unsupported r-HfO2(111) film (R3, 5 cation layers), indexed on a 5.1 × 5.1 × 5.1 Å cell, bare, faces named by its polarization as cut | r2SCAN+rVV10 (remark: not checked against measurements; the film left that phase as it relaxed, and what it became depends on the search) | layer-averaged cation Bader charge (cation layer 1, numbered from the positive face of the polarisation) 2.64 e | layer-averaged cation Bader charge (cation layer 2, numbered from the positive face of the polarisation) 2.66 e | layer-averaged cation Bader charge (cation layer 3, numbered from the positive face of the polarisation) 2.66 e | layer-averaged cation Bader charge (cation layer 4, numbered from the positive face of the polarisation) 2.66 e | layer-averaged cation Bader charge (cation layer 5, numbered from the positive face of the polarisation) 2.64 e
a free-standing (211) film of 5 cation layers cut from antipolar orthorhombic (Pbca) Hf0.5Zr0.5O2, indexed on a 10.0 × 5.2 × 5.1 Å cell, Hf and Zr in alternate planes, with 4 H2O taken up on each face per 90 Å² cell | r2SCAN+rVV10 (remark: not checked against measurements; sensitive to the arrangement of H) | avg. cation Bader charge, cation layer no. 1 from higher-vacuum-level surface 2.67 e | avg. cation Bader charge, cation layer no. 2 from higher-vacuum-level surface 2.67 e | avg. cation Bader charge, cation layer no. 3 from higher-vacuum-level surface 2.67 e | avg. cation Bader charge, cation layer no. 4 from higher-vacuum-level surface 2.67 e | avg. cation Bader charge, cation layer no. 5 from higher-vacuum-level surface 2.67 e
unsupported 8-cation-layer ZrO2 (101) slab cleaved from the tetragonal P42/nmc phase, indexed on a 3.6 × 3.6 × 5.2 Å cell, with 4 × (O replaced by 2 F) on each face per 45 Å² cell | r2SCAN+rVV10 (remark: not checked against measurements; it may have no barrier to the lower form; only metastable) | avg. cation Bader charge, cation layer no. 1 from higher-vacuum-level surface 2.75 e | avg. cation Bader charge, cation layer no. 2 from higher-vacuum-level surface 2.69 e | avg. cation Bader charge, cation layer no. 3 from higher-vacuum-level surface 2.69 e | avg. cation Bader charge, cation layer no. 4 from higher-vacuum-level surface 2.69 e | avg. cation Bader charge, cation layer no. 5 from higher-vacuum-level surface 2.69 e | avg. cation Bader charge, cation layer no. 6 from higher-vacuum-level surface 2.69 e